According to HSE, LiAl4InS4Se4 in P-42m has an energy of mixing from LiIn5S4Se4 and LiAl5S4Se4 in the P-42m structure of -8.280 meV/atom.